Computed values

Task: estimate the r2SCAN result for a 180° ferroelectric domain wall lying in the (31-40) plane of wurtzite CuBr (IDB*-type boundary kinked every 3½ cells, advancing by displacement of its kinks) (remark: not checked against measurements; the functionals may have ended in unlike forms of the wall).
Answer: domain wall energy per unit area 9.4 mJ/m²

Q: What does HSE06 on r²SCAN+rVV10 geometries give for the 180° DW on (010) in o-Zr0.875Ti0.125O2 (Pca21) (tetragonal distortion of opposite sign in the two domains, polar layers at the same height, Pbca locally, 1 random configuration, cell size 168 sites) (remark: not checked against measurements)?
A: The domain wall energy per unit area is 22 mJ/m² and the mean areal barrier for coherent one-step wall motion, with oxygen through the cation plane is 207 mJ/m².

Q: What does r²SCAN+rVV10 give for the 180° domain wall on (100) in polar orthorhombic (Pca21) ZrO2 (with the tetragonal pattern kept and the polar layers shifted by half a cell, strained across the polar axis by 0% along a and -3% along b) (remark: not checked against measurements; the functionals may have ended in unlike forms of the wall)?
A: The domain wall energy per unit area is 499.4 mJ/m².

Q: What does r2SCAN give for the 180° DW on (010) in o-HfO2 (Pca21) (0% a-axis and +3% b-axis strain transverse to the polar axis, tetragonal pattern maintained, polar layers in registry) (remark: not checked against measurements; the functionals may have ended in unlike forms of the wall)?
A: The domain wall energy per unit area is 274.5 mJ/m².

Task: estimate the r²SCAN+rVV10 result for a 180° ferroelectric domain wall lying in the (11-20) plane of wurtzite Zn0.750Be0.250O (armchair IDB, one random alloy configuration, 240 sites) (remark: not checked against measurements).
Answer: domain wall energy per unit area 237 mJ/m² and average domain wall migration barrier per unit area for a one-step advance of a flat wall 178 mJ/m²